Computed values

Experimentally, Si3N4 (amorphous) has an electron mass of 0.5 m_e (film, approximate value).
Q: What does GFN1-xTB (tight binding) give for α-Si₃N₄ (space group P31c) (ε_biax = +1% in the (0001) plane)?
A: The conduction-band effective mass is 0.85 m0.